{"formula": "CaPd4In2", "case": "(100) film, about 8 Å thick (on the ordered crystal's own axes)", "xc": "LDA", "remark": "doubtful", "density of states within about 0.2 eV of the Fermi energy [states/eV per atom]": 0.458}
{"formula": "Rh2NiSn", "sg": "Fm-3m", "case": "(110) surface, 4.3 Å film", "xc": "HSE12", "density of states within about 0.2 eV of the Fermi energy [states/eV per atom]": 0.217, "spin polarization near the Fermi level [%]": 15.30, "largest local spin magnetic moment μ_spin [Bohr magnetons]": 1.543}
{"formula": "NbCuAl", "sg": "I4mm", "case": "(110) surface plane, 16.2 Å film", "xc": "r²SCAN+SOC", "density of states within about 0.2 eV of the Fermi energy [states/eV per atom]": 0.446}
{"formula": "Ta2NbC3", "sg": "P-3m1", "xc": "LDA", "density of states within about 0.2 eV of the Fermi energy [states/eV per atom]": 0.328}
{"formula": "FePdSb4", "sg": "P21/c", "case": "(010) surface, 9.5 Å film", "xc": "r2SCAN", "remark": "doubtful: the cells may differ in a second way, such as a distortion that only some of them made, so their differences needn't come from the stated change", "density of states within about 0.2 eV of the Fermi energy [states/eV per atom]": 0.555}
{"formula": "LaPtPdIn", "sg": "P63mc", "case": "(10-10) surface plane, 4.0 Å film", "xc": "r2SCAN", "density of states within about 0.2 eV of the Fermi energy [states/eV per atom]": 0.704}
{"formula": "La3CoAl3Si2", "sg": "P-62m", "case": "(10-10) surface plane, 18.4 Å film", "xc": "r²SCAN+rVV10", "density of states within about 0.2 eV of the Fermi energy [states/eV per atom]": 0.479}
{"formula": "Mn2Zn5", "case": "(001) thin film, about 10 Å thick ({11-23} on the underlying hexagonal axes), with Cr for the outermost Mn", "xc": "HSE06", "density of states within about 0.2 eV of the Fermi energy [states/eV per atom]": 0.311, "spin polarization near the Fermi level [%]": -8.94, "largest local spin magnetic moment μ_spin [Bohr magnetons]": 4.134}
{"formula": "Fe6Co2N", "case": "(101) thin film, about 8 Å thick (on the ordered crystal's own axes), with Cu for the outermost Co", "xc": "PBEsol", "density of states within about 0.2 eV of the Fermi energy [states/eV per atom]": 0.965, "spin polarization near the Fermi level [%]": -45.68, "largest local spin magnetic moment μ_spin [Bohr magnetons]": 2.345}
{"formula": "Ta4Co5", "sg": "I4/mmm", "case": "(100) surface, 4.0 Å film", "xc": "HSE06", "density of states within about 0.2 eV of the Fermi energy [states/eV per atom]": 0.378, "spin polarization near the Fermi level [%]": 11.59, "largest local spin magnetic moment μ_spin [Bohr magnetons]": 1.867}
{"formula": "SrMg2Rh2", "sg": "P4/mbm", "case": "(100) surface plane, 11.6 Å film", "xc": "HSE06", "density of states within about 0.2 eV of the Fermi energy [states/eV per atom]": 0.356}
{"formula": "Co3AuSn2", "sg": "P-3m1", "case": "(10-10) surface, 7.5 Å film", "xc": "r2SCAN", "density of states within about 0.2 eV of the Fermi energy [states/eV per atom]": 0.453, "spin polarization near the Fermi level [%]": -19.93, "largest local spin magnetic moment μ_spin [Bohr magnetons]": 2.099}
{"formula": "V3Ag2", "sg": "I4/mmm", "case": "(110) surface, 4.2 Å film", "xc": "PBEsol", "density of states within about 0.2 eV of the Fermi energy [states/eV per atom]": 1.091}
{"formula": "Zr4InSiC2", "sg": "P-6m2", "case": "(11-20) surface plane, 8.3 Å film", "xc": "PBEsol", "density of states within about 0.2 eV of the Fermi energy [states/eV per atom]": 0.666}
{"formula": "HfRuNiSi2", "sg": "I-4m2", "case": "(100) surface plane, 3.8 Å film", "xc": "r2SCAN", "density of states within about 0.2 eV of the Fermi energy [states/eV per atom]": 0.425}
{"formula": "SrMgIrO6", "sg": "P312", "case": "(11-20) surface plane, 5.2 Å film", "xc": "PBEsol", "density of states within about 0.2 eV of the Fermi energy [states/eV per atom]": 0.433}
{"formula": "Zr2RhAu6", "sg": "C2/m", "case": "(010) surface, 5.8 Å film", "xc": "SCAN+rVV10", "density of states within about 0.2 eV of the Fermi energy [states/eV per atom]": 0.497}
{"formula": "D022 NbAl3", "case": "(100) surface plane, 3.8 Å film", "xc": "TM", "density of states within about 0.2 eV of the Fermi energy [states/eV per atom]": 0.917}
{"formula": "MgAg2Cu", "sg": "I4/mmm", "case": "(100) surface plane, 8.0 Å film", "xc": "TM", "density of states within about 0.2 eV of the Fermi energy [states/eV per atom]": 0.351}
{"formula": "AuAg4", "case": "(001) thin film, about 10 Å thick ({100} on the underlying cubic axes), with Li for the outermost Ag", "xc": "LDA (VWN)", "density of states within about 0.2 eV of the Fermi energy [states/eV per atom]": 0.355}
{"formula": "Au6Ag2In", "sg": "C2/m", "case": "(010) surface plane, 4.2 Å film", "xc": "r2SCAN", "remark": "doubtful", "density of states within about 0.2 eV of the Fermi energy [states/eV per atom]": 0.295}
{"formula": "TiWCr2N2", "sg": "P4mm", "xc": "r²SCAN+rVV10", "density of states within about 0.2 eV of the Fermi energy [states/eV per atom]": 0.409}
{"formula": "TiNb", "sg": "Pm-3m", "case": "(110) surface plane, 13.7 Å film", "xc": "r2SCAN", "density of states within about 0.2 eV of the Fermi energy [states/eV per atom]": 1.692}
{"formula": "Mg2Rh", "sg": "P-62m", "case": "(10-10) surface plane, 12.9 Å film", "xc": "HSE06", "density of states within about 0.2 eV of the Fermi energy [states/eV per atom]": 0.254}
{"formula": "EuHg3", "sg": "P63/mmc", "case": "(0001) surface plane, 5.0 Å film", "xc": "MGGAC", "remark": "not the ground state", "density of states within about 0.2 eV of the Fermi energy [states/eV per atom]": 0.824, "largest local spin magnetic moment μ_spin [Bohr magnetons]": 6.654}
{"formula": "Au6Zn8Ga", "sg": "R-3", "case": "(0001) surface, 10.7 Å film", "xc": "HSE06", "density of states within about 0.2 eV of the Fermi energy [states/eV per atom]": 0.311}
{"formula": "Fe2Ir5Ni2", "sg": "C2/m", "case": "(001) surface, 11.1 Å film", "xc": "r2SCAN", "remark": "not the ground state", "density of states within about 0.2 eV of the Fermi energy [states/eV per atom]": 1.026, "spin polarization near the Fermi level [%]": -9.02, "largest local spin magnetic moment μ_spin [Bohr magnetons]": 3.364}
{"formula": "V5Co", "sg": "Cmmm", "case": "(010) surface plane, 6.1 Å film", "xc": "PBEsol", "density of states within about 0.2 eV of the Fermi energy [states/eV per atom]": 1.537}
{"formula": "Ag3Te", "sg": "P63/mmc", "case": "(11-20) surface plane, 9.2 Å film", "xc": "optB86b-vdW", "density of states within about 0.2 eV of the Fermi energy [states/eV per atom]": 0.277}
{"formula": "HfZr3N2", "sg": "Amm2", "case": "(010) surface plane, 15.2 Å film", "xc": "LDA", "density of states within about 0.2 eV of the Fermi energy [states/eV per atom]": 0.665}
{"formula": "La3Ru2Cu4", "sg": "C2/m", "case": "(110) surface plane, 7.8 Å film", "xc": "r2SCAN", "density of states within about 0.2 eV of the Fermi energy [states/eV per atom]": 0.412}
{"formula": "W3Mo3Al2", "sg": "R32", "case": "(10-10) surface plane, 8.1 Å film", "xc": "PBEsol", "density of states within about 0.2 eV of the Fermi energy [states/eV per atom]": 0.900}